Calculated properties

Q: What does GFN1-xTB (tight binding) give for Sn3Ge8Pb (space group P3m1) (-2.25% biaxial strain in the (11-20) plane) (remark: without LO-TO splitting)?
A: The highest zone-center phonon is 251 cm-1.

Q: What does HISS give for HfSc$_{2}$Au (space group P4/mmm) (remark: without LO-TO splitting)?
A: The highest zone-center phonon is 221 cm-1.

Task: estimate the HSE result for Ni$_{2}$PdS$_{4}$ (space group Cmmm) (remark: without LO-TO splitting).
Answer: highest zone-center phonon 359 cm-1

Task: estimate the MACE-MPA-0+D3(BJ) (machine-learned potential) result for Ba$_{3}$GeSe$_{5}$ (space group I4/mcm) (remark: without LO-TO splitting).
Answer: highest zone-center phonon 286 cm-1

Q: What does r²SCAN+rVV10 give for PdTe2 (space group P-3m1) (remark: without LO-TO splitting)?
A: The highest zone-center phonon is 182 cm-1.

Task: estimate the GGA-PBEsol result for TiIr (space group Cmcm) (remark: without LO-TO splitting).
Answer: highest zone-center phonon 303 cm-1

Q: What does GGA-PBEsol give for CaLaNi$_{2}$Si$_{4}$ (space group Amm2) (at 2 GPa) (remark: without LO-TO splitting)?
A: The highest zone-center phonon is 412 cm-1.

Task: estimate the GGA-PBEsol result for Ti$_{4}$C$_{3}$Si (space group Pmm2) (remark: without LO-TO splitting).
Answer: highest zone-center phonon 622 cm-1

Q: What does HSE give for CaPtNiGa$_{2}$ (space group I$\bar{4}$m2) (remark: without LO-TO splitting)?
A: The highest zone-center phonon is 239 cm-1.

Task: estimate the GGA-PBEsol result for KTaF$_{6}$ (space group Fm$\bar{3}$m) (on the lattice of TlTaF6) (remark: without LO-TO splitting).
Answer: highest zone-center phonon 672 cm-1

Task: estimate the PET-OMAD-S (machine-learned potential) result for Na$_{2}$MgPbSe$_{4}$ (space group I$\bar{4}$) (at 1 GPa) (remark: doubtful: it relaxed to a cell whose proportions differ from the given one's by over 8%; without LO-TO splitting).
Answer: highest zone-center phonon 315 cm-1

Task: estimate the PET-OMat-S (machine-learned potential) result for MnGa (space group Cmcm) (+3.6% shear strain between [100] and [010]) (remark: without LO-TO splitting).
Answer: highest zone-center phonon 265 cm-1

Task: estimate the PET-OMat-S+D3(BJ) (machine-learned potential) result for In$_{3}$Al$_{2}$P$_{2}$As$_{3}$ (space group R3m) (-0.5% biaxial strain in the (0001) plane) (remark: without LO-TO splitting).
Answer: highest zone-center phonon 438 cm-1

Q: What does MACE-MPA-0 (machine-learned potential) give for Ag$_{4}$LiI$_{5}$ (space group R$\bar{3}$m) (remark: without LO-TO splitting)?
A: The highest zone-center phonon is 209 cm-1.

Q: What does GGA-PBEsol give for ScCdGaAl (space group Pmmm) (remark: without LO-TO splitting)?
A: The highest zone-center phonon is 290 cm-1.

Task: estimate the r²SCAN result for AlBAsSb (space group R3m) (remark: without LO-TO splitting).
Answer: highest zone-center phonon 557 cm-1

Q: What does GGA-PBEsol give for KCdP (space group P63/mmc) (remark: without LO-TO splitting)?
A: The highest zone-center phonon is 279 cm-1.

Task: estimate the GGA-PBEsol result for FeNi$_{5}$ (space group P$\bar{6}$m2) (remark: without LO-TO splitting).
Answer: highest zone-center phonon 315 cm-1

Q: What does LDA give for Ge$_{2}$As$_{2}$Te$_{5}$ (space group P$\bar{3}$m1) (-2.25% uniaxial strain along [11-20], other dimensions held) (remark: without LO-TO splitting)?
A: The highest zone-center phonon is 200 cm-1.

Q: What does SevenNet-l3i5 (machine-learned potential) give for La$_{2}$InGa$_{3}$Al$_{4}$ (space group Amm2) (+0.8% uniaxial strain along [001]) (remark: without LO-TO splitting)?
A: The highest zone-center phonon is 269 cm-1.

Q: What does GGA-PBEsol give for PtPdGe$_{4}$ (space group P4/mmm) (on the lattice of PtPdSn4) (remark: without LO-TO splitting)?
A: The highest zone-center phonon is 109 cm-1.

Task: estimate the r²SCAN+rVV10 result for PbAt2 (space group P63mc) (+2.4% uniaxial strain along [11-20]) (remark: without LO-TO splitting).
Answer: highest zone-center phonon 109 cm-1

Task: estimate the GGA-PBEsol result for TaAg2Cu3 (space group P4mm) (remark: without LO-TO splitting).
Answer: highest zone-center phonon 227 cm-1

Task: estimate the r²SCAN result for omega-phase Nb (remark: without LO-TO splitting).
Answer: highest zone-center phonon 197 cm-1

Q: What does r²SCAN give for Sn$_{3}$Pb$_{5}$O$_{12}$ (space group P1) (+1% biaxial strain in the (001) plane) (remark: without LO-TO splitting)?
A: The highest zone-center phonon is 618 cm-1.

Task: estimate the PET-OMat-S (machine-learned potential) result for MnCo2Sn (space group Fm-3m) (+3% biaxial strain in the (001) plane) (remark: without LO-TO splitting).
Answer: highest zone-center phonon 228 cm-1

Q: What does GGA-PBEsol give for InGaAl3As5 (space group Imm2) (remark: without LO-TO splitting)?
A: The highest zone-center phonon is 375 cm-1.

Task: estimate the GGA-PBEsol result for SrLaAg$_{2}$As$_{2}$ (space group P$\bar{3}$m1) (on the lattice of SrLaAg2Sb2) (remark: without LO-TO splitting).
Answer: highest zone-center phonon 137 cm-1

Task: estimate the r²SCAN result for SrLu$_{2}$O$_{4}$ (space group Fd$\bar{3}$m) (remark: without LO-TO splitting).
Answer: highest zone-center phonon 592 cm-1

Q: What does GGA-PBEsol give for PtIr$_{3}$Ge$_{2}$Si$_{2}$ (space group Amm2) (remark: without LO-TO splitting)?
A: The highest zone-center phonon is 370 cm-1.

Task: estimate the PET-OMAD-S (machine-learned potential) result for CGe$_{3}$Si (space group Imm2) (remark: without LO-TO splitting).
Answer: highest zone-center phonon 563 cm-1

Task: estimate the GGA-PBEsol result for Al$_{5}$Zn (space group P$\bar{6}$m2) (remark: without LO-TO splitting).
Answer: highest zone-center phonon 293 cm-1